KRh2P2 [I4/mmm], wavelength: 633, thickness: 10 / r2SCAN+rVV10, for the best-conducting or the mean polarisation / energy of the lowest plasmon for the best-conducting or the mean polarisation: 14.24 eV
ScPt2Si [Cmcm] / r2SCAN+rVV10, for the best-conducting or the mean polarisation / energy of the lowest plasmon for the best-conducting or the mean polarisation: 18.23 eV